Calculated properties

According to DFT-r2SCAN, NiPd3S4 [P42/m] has an energy of formation of -0.5 eV/atom.
As measured, CuAs2O4 (P42/mbc) has a density of 4.49 g/cm³ (trippkeite, single crystal). At the r2SCAN+U+rVV10 level, CuAs₂O₄ [P4₂/mbc] shows a density of 4.58 g/cm³ and an energy above competing phases of -6 meV/atom.
According to r2SCAN+rVV10, Hf₄Ge₅Se₅ [I4/mmm] has a bulk modulus of 95 GPa.
At the DFT-HSE06 level, Y₂Zr₂O₇ [Ama2] shows a calculated band gap of 5.3 eV.
At the DFT-r2SCAN level, a neutral aluminum-site vacancy (V_Al) in ordered LiAlSe₀.₅S₁.₅ [C2] (in the aluminum-rich limit) shows a defect formation energy of 6.4 eV.
At the DFT-r2SCAN level, a Na₃SeF(110) slab [P4/mbm] shows a surface energy of 0.4 J/m2.
At the G0W0@r2SCAN (with r2SCAN's spin-orbit coupling added) level, HgZnBeTe₃ [C222₁] shows a calculated least direct gap by G0W0 with spin-orbit coupling of 1.86 eV and a calculated excess of the least direct gap over the band gap by G0W0 with spin-orbit coupling of 0.00 eV.
At the DFT-r2SCAN level, Sc₆InHf₂As₃S₉ [P-3m1] shows a shear modulus of 20 GPa and a Young's modulus of 49 GPa.
At the r2SCAN+rVV10 level, RbGa₂Al₅O₂N₆ [I-4m2] shows a density of 4.30 g/cm³, an energy above competing phases of 72 meV/atom and a cohesive energy of 5.41 eV/atom.
According to DFT-r2SCAN, B2 CoAl has a root-mean-square Fermi velocity of 6.69 10⁵ m/s, a plasma frequency along a of 4.24 eV, a plasma frequency along b of 4.24 eV and a plasma frequency along c of 4.24 eV.
At the r2SCAN+D4 level, HfTe [P4/nmm] shows a bulk modulus of 49 GPa.
According to DFT-r2SCAN, Ca₅Tb₄Ge₁₀ [Cmmm] (remark: 4f moments left out) has a net moment of 0.0 μB/atom.